First-principles data

The recoil ejection of Ru from the surface of bare (110)-oriented RuAl surface (kick along the outward normal to the Ru atom, which has 4 Ru-Ru and 6 Ru-Al bonds to the surface and is outermost, 1.00 nm² cell at 0 K, one trajectory after a recoil of 7.863 eV) was studied in r2SCAN molecular dynamics, where its normal translational energy En of Ru at time 14.7 fs equals 7.06 eV, its normal translational energy En of Ru at time 27.36 fs equals 5.96 eV, its normal translational energy En of Ru at time 44.26 fs equals 4.56 eV, its normal translational energy En of Ru at time 63.91 fs equals 3.20 eV, its normal translational energy En of Ru at time 83 fs equals 2.19 eV and its normal translational energy En of Ru at time 114.17 fs equals 1.16 eV.